Calculated properties

* Ca<sub>3</sub>S<sub>8</sub>SnSr<sub>3</sub> (space group R-3m, rhombohedral): r2SCAN+rVV10 electron density of states mass 0.37 m_e, effective density of conduction states at 300 K 5.7e+18 per cm³, distance to the next conduction band 1.76 eV, hole mass 1.2 m_e, hole density of states mass 2.0 m_e, effective density of valence states at 300 K 7.1e+19 per cm³
* CoF<sub>8</sub>GaLi<sub>2</sub> (space group Cmmm, orthorhombic): r2SCAN+U electron density of states mass 26 m_e, effective density of conduction states at 300 K 3.4e+21 per cm³, distance to the next conduction band of its spin 0.19 eV, hole mass 15 m_e, hole density of states mass 17 m_e, effective density of valence states at 300 K 1.8e+21 per cm³
* GaI<sub>4</sub>InTl<sub>2</sub> (space group P2/m, monoclinic): r2SCAN+rVV10 electron density of states mass 0.39 m_e, effective density of conduction states at 300 K 6e+18 per cm³, distance to the next conduction band 0.01 eV, hole mass 0.30 m_e, hole density of states mass 0.36 m_e, effective density of valence states at 300 K 5.4e+18 per cm³
* FrFePO<sub>4</sub>·6H<sub>2</sub>O (space group Imm2, orthorhombic): r2SCAN+U electron density of states mass 0.31 m_e, effective density of conduction states at 300 K 4.2e+18 per cm³, distance to the next conduction band of its spin 0.40 eV, distance to the conduction bottom of the other spin 0.08 eV, hole density of states mass 23 m_e, effective density of valence states at 300 K 2.8e+21 per cm³
* CaPdF5 (space group C2/c): r2SCAN electron density of states mass 3.5 m_e, effective density of conduction states at 300 K 1.7e+20 per cm³, distance to the next conduction band of its spin 0.25 eV, hole mass 1.4 m_e, hole density of states mass 5.1 m_e, effective density of valence states at 300 K 2.9e+20 per cm³
* Ba<sub>2</sub>O<sub>9</sub>SrTi<sub>3</sub> (space group Cmm2, orthorhombic): r2SCAN electron density of states mass 1.3 m_e, effective density of conduction states at 300 K 3.5e+19 per cm³, distance to the next conduction band 0.28 eV, hole mass 1.5 m_e, hole density of states mass 3.0 m_e, effective density of valence states at 300 K 1.3e+20 per cm³
* Er4Si2O7S3 (space group I41/amd): r2SCAN electron density of states mass 1.4 m_e, effective density of conduction states at 300 K 4.1e+19 per cm³, distance to the next conduction band 0.22 eV, hole mass 1.8 m_e, hole density of states mass 1.4 m_e, effective density of valence states at 300 K 4.4e+19 per cm³
* K5CuO2S (space group P4/mmm): r2SCAN+rVV10 electron density of states mass 2.2 m_e, effective density of conduction states at 300 K 8e+19 per cm³, distance to the next conduction band 1.58 eV, hole mass 4.8 m_e, hole density of states mass 10 m_e, effective density of valence states at 300 K 7.9e+20 per cm³
* W2MoTe2Se4 (space group P-6m2): r2SCAN+rVV10 electron density of states mass 2.1 m_e, effective density of conduction states at 300 K 7.8e+19 per cm³, distance to the next conduction band 0.00 eV, hole mass 1.1 m_e, hole density of states mass 3.0 m_e, effective density of valence states at 300 K 1.3e+20 per cm³
* F<sub>8</sub>Pd<sub>2</sub>Sr (space group C2/m, monoclinic): r2SCAN electron density of states mass 13 m_e, effective density of conduction states at 300 K 1.2e+21 per cm³, distance to the next conduction band of its spin 0.01 eV, hole mass 2.5 m_e, hole density of states mass 12 m_e, effective density of valence states at 300 K 1e+21 per cm³
* AuCs<sub>3</sub>Te<sub>2</sub> (space group R-3c, rhombohedral): r2SCAN+rVV10 electron density of states mass 0.42 m_e, effective density of conduction states at 300 K 6.7e+18 per cm³, distance to the next conduction band 0.63 eV, hole mass 2.7 m_e, hole density of states mass 3.8 m_e, effective density of valence states at 300 K 1.9e+20 per cm³
* Sr2PaNpO8 (space group P2/m): r2SCAN electron density of states mass 11 m_e, effective density of conduction states at 300 K 9.7e+20 per cm³, distance to the next conduction band 0.42 eV, hole mass 3.3 m_e, hole density of states mass 4.1 m_e, effective density of valence states at 300 K 2.1e+20 per cm³